Within DFT (LDA), the C54 TiGe2 (0 0 1) surface (Fddd) (10.9 Å film) is found to have a N(E) within ~0.2 eV of EF of 0.739 states/eV per atom.

A Cd atom occupying a Ti lattice site in RuTiO3 (P21/m) (1 in 8) was studied in DFT-r2SCAN (remark: doubtful: a label or description may not fit the structure that was computed), where its mean dopant-site bond length (CN = 7) equals 2.592 Å.

A neutral interstitial C atom in Zn6Cu5Pd (Cmmm) (36-atom cell) was studied in HLE17, where its N(E) within ~0.4 eV of EF equals 0.260 states/eV per atom.

Within DFT-HSE06, a neutral missing La atom in a sheet of LaH2Cl (72-atom cell) is found to have a net spin magnetic moment per cell of 1 Bohr magnetons and a largest on-site spin moment of 0.042 Bohr magnetons.

Within PET-OMat-S (machine-learned potential), an In atom occupying a Sn lattice site in SnTiK2O6 (P4mm) (1 in 4) is found to have an energy of substitution of 2.12 eV.

A neutral missing W atom (site 2 of 2) in W2NbS3Se3 (P3m1) (36-atom cell) was studied in DFT (LDA) (remark: doubtful: the cells may differ in a second way, such as a distortion that only some of them made, so their differences needn't come from the stated change), where its N(E) within ~0.4 eV of EF equals 0.455 states/eV per atom.

A Sc atom occupying a Ti lattice site in L12 Pd3Ti (25% Sc) was studied in WC (remark: doubtful: the average over energy may be far from the value at the Fermi level itself, and can even change the other way), where its N(E) within ~0.4 eV of EF equals 0.265 states/eV per atom.

Within DFT-PBEsol, a N atom occupying an O lattice site (site 1 of 3) in Ga2SnO4 (Ama2) (1 in 24) is found to have a net spin magnetic moment per cell of 1 Bohr magnetons and a largest on-site spin moment of 0.285 Bohr magnetons.